Computed values

[r²SCAN] Hf₂NiSrN₄ [No. 63]: enthalpy of formation = -1.3 eV/atom